tetragonal Ag₂Pd₉Mo (No. 123), silver-site magnesium (MgAg), 1 out of 4 | vdW-DF-C09 (remark: doubtful: it includes the strain energy of another functional's geometry) | substitution energy -1.80 eV
tetragonal SnCoTi₄ (No. 124), tin-site indium (InSn), 1 out of 4 | LDA (remark: doubtful: it includes the strain energy of another functional's geometry) | substitution energy 0.45 eV
In5Ga2P4As3 (Cm), S substituting for P (site 3 of 4), 1 in 12 | LDA (remark: doubtful) | substitution energy -0.26 eV
orthorhombic NiIr₃Ca₂Ge₄ (No. 21), germanium-site indium (InGe) (site 1 of 3), 1 out of 12 | PET-OMat-S (machine-learned potential) | substitution energy 0.76 eV